Simulation summary

| crystal | symmetry | theory | result |
|---|---|---|---|
| barium oxalate (BaC2O4) | P-1 | r²SCAN | atomic volume 14 Å³/atom |
| luzonite-type Ga3InP4 | - | r2SCAN+SOC | spin-orbit splitting energy Δ0 of the valence band 0.096 eV; valence-band spin splitting Δv 0.00 meV; conduction-band spin splitting 0.00 meV |